| compound | symmetry | case | functional | result |
|---|---|---|---|---|
| SiO2: α-quartz with 2 H added, structure 01d4c7 | - | - | PBEsol | energy from the start -0.89 eV |
| AlTiPd2 | P63/mmc, hexagonal | (10-13) surface plane | r2SCAN meta-GGA | surface energy 1.77 J/m² |